First-principles data

Formula  Symmetry  Method  Net magnetic moment [μB per atom]
K2ZrO3  C2/m, #12  r2SCAN  0.00
BaOs2Sb2  I4/mmm, #139  r2SCAN+rVV10  0.00
ThNiH4  F-43m, #216  r2SCAN  0.00
NaLiBr2  Pmc21  r2SCAN  0.00
CsCuBr2  P4/nmm, #129  r2SCAN+rVV10  0.00
NaScTi2N4  R-3m, #166  r2SCAN  0.00
SrSc2Te4  P2/c, #13  r2SCAN+rVV10  0.00
KLiBe2F6  P1, #1  r2SCAN+rVV10  0.00
Sr2Sb2O2S3  C2/c  r2SCAN+rVV10  0.00
ScPd3H4  Pm-3m, #221  r2SCAN  0.00
Pd4H3  R-3m, #166  PBEsol  0.00
LuIrSi  Pnma, #62  PBE  0.00